Relaxed structures from a DFT study of the reaction Ru(dmbd)(CO)3* + O* → Ru(CO)3* + CH3C(CH2)C(CH3)CH2O* on Ru(10-15) precovered with 5.9 O per nm²

They can include metastable forms and reference structures, such as a clean host or a free molecule. Learned potentials proposed many of the starting structures, and made any amorphous part.

A slab (O10Ru100), relaxed in rev-vdW-DF2 with the first 50 atoms held:
110
Lattice="14.2115 0 0 -6.4626 11.9131 0 0 0 25" pbc="T T F"
Ru 7.378 0.919 6
Ru 6.086 3.301 6
Ru 4.793 5.684 6
Ru 3.501 8.067 6
Ru 2.208 10.449 6
Ru 0.273 0.148 6.134
Ru -1.02 2.53 6.134
Ru -2.312 4.913 6.134
Ru -3.605 7.296 6.134
Ru -4.897 9.678 6.134
Ru 4.793 1.058 6.803
Ru 3.501 3.441 6.803
Ru 2.208 5.824 6.803
Ru 0.916 8.206 6.803
Ru -0.377 10.589 6.803
Ru 11.899 0.287 6.937
Ru 10.607 2.67 6.937
Ru 9.314 5.053 6.937
Ru 8.022 7.435 6.937
Ru 6.729 9.818 6.937
Ru 2.208 1.198 7.607
Ru 0.916 3.581 7.607
Ru -0.377 5.963 7.607
Ru -1.669 8.346 7.607
Ru -2.962 10.729 7.607
Ru 9.314 0.427 7.741
Ru 8.022 2.81 7.741
Ru 6.729 5.192 7.741
Ru 5.437 7.575 7.741
Ru 4.144 9.957 7.741
Ru -0.377 1.338 8.411
Ru -1.669 3.72 8.411
Ru -2.962 6.103 8.411
Ru -4.254 8.485 8.411
Ru -5.547 10.868 8.411
Ru 6.729 0.567 8.544
Ru 5.437 2.949 8.544
Ru 4.144 5.332 8.544
Ru 2.852 7.714 8.544
Ru 1.559 10.097 8.544
Ru 11.25 1.477 9.214
Ru 9.957 3.86 9.214
Ru 8.665 6.242 9.214
Ru 7.372 8.625 9.214
Ru 6.08 11.008 9.214
Ru 4.144 0.706 9.348
Ru 2.852 3.089 9.348
Ru 1.559 5.471 9.348
Ru 0.267 7.854 9.348
Ru -1.026 10.237 9.348
Ru 8.671 1.62 10.008
Ru 7.385 4.016 10.024
Ru 6.062 6.372 9.986
Ru 4.808 8.767 10.026
Ru 3.501 11.151 10.01
Ru 1.571 0.856 10.136
Ru 0.275 3.231 10.141
Ru -1.007 5.612 10.136
Ru -2.307 8.001 10.135
Ru -3.596 10.379 10.132
Ru 6.094 1.742 10.792
Ru 4.778 4.138 10.821
Ru 3.497 6.523 10.806
Ru 2.193 8.905 10.809
Ru 0.913 11.304 10.791
Ru 13.169 0.976 10.926
Ru 11.88 3.368 10.924
Ru 10.567 5.741 10.934
Ru 9.316 8.136 10.93
Ru 7.992 10.492 10.932
Ru 3.467 1.881 11.61
Ru 2.179 4.259 11.626
Ru 0.881 6.656 11.633
Ru -0.404 9.03 11.603
Ru 10.573 1.11 11.747
Ru 9.29 3.497 11.748
Ru -1.694 11.42 11.663
Ru 8.047 5.863 11.78
Ru 6.716 8.312 11.779
Ru 5.405 10.637 11.754
Ru 0.974 2.068 12.36
Ru -0.313 4.455 12.361
Ru -1.621 6.828 12.358
Ru -2.892 9.22 12.363
Ru -4.219 11.596 12.359
Ru 7.976 1.252 12.488
Ru 6.708 3.602 12.46
Ru 5.355 5.986 12.528
Ru 4.075 8.44 12.473
Ru 2.846 10.783 12.455
Ru 12.515 2.169 13.125
Ru 11.246 4.57 13.14
Ru 10.012 6.954 13.149
Ru 8.701 9.367 13.147
Ru 7.37 11.697 13.137
O 6.978 6.869 13.185
Ru 5.505 1.376 13.29
Ru 0.288 11.01 13.286
Ru 4.158 3.84 13.365
Ru 2.897 6.193 13.356
Ru 1.607 8.542 13.358
O -0.028 1.539 14.003
O -1.303 3.909 14.005
O -2.549 6.301 14.047
O -3.854 8.707 14.03
O -5.167 11.109 14.05
O 4.72 2.39 14.594
O 0.699 9.798 14.589
O 3.45 4.939 14.72
O 2.165 7.352 14.711
